Al impurity at the (10-12) symmetric tilt boundary with [1-210] tilt axis in hexagonal close-packed Ru, solute swapped for a Ru atom 3.4 Å from the plane of the boundary, one per 0.69 nm² of boundary area; r²SCAN (remark: this method missed its lab check); solute segregation energy, referenced to a substitutional site in bulk Ru (negative values favour segregation) -0.17 eV